Calculated properties

Formula	System	Theory	Remark	C11 [GPa]	C22 [GPa]	C33 [GPa]	C23 [GPa]	C13 [GPa]	C12 [GPa]
polar orthorhombic (Pca21) Hf0.5Zr0.5O2 with S on 6.25% of the anion sites	fully relaxed, one Hf16Zr16O60S4 special quasirandom structure (SQS), single-domain, x_1 along the long axis and x_3 along P, with P referenced to fluorite	r²SCAN	not checked against measurements	367	355	318	123	106	149